Computed values

the reaction Al(CH3CH(CH2)CH3)2* + Ti(N(CH3)2)2Cl2* → Al(CH3CH(CH2)CH3)2Cl* + Ti(N(CH3)2)2Cl* on Al-terminated γ-TiAl(110) by rev-vdW-DF2 → r(Ti···Cl) of the scissile bond in the transition structure 3.55 Å, forming Al-Cl bond distance at the TS 3.59 Å, imaginary frequency of the transition state (magnitude, rigid slab) 63 cm⁻¹, net Bader charge on the adsorbate in the activated complex -2.27 e, zero-point energy correction to the forward activation energy -0.02 eV
reaction Ti(N(CH3)2)2(NH2)Cl* → Ti(N(CH3)2)2(NH2)* + Cl* on N/Ti-terminated TiN(100) by rev-vdW-DF2 → r(Ti···Cl) of the scissile bond in the transition structure 3.65 Å, imaginary frequency of the transition state (magnitude, rigid slab) 54 cm⁻¹, net Bader charge on the adsorbate in the activated complex -0.56 e, zero-point energy correction to the forward activation energy -0.07 eV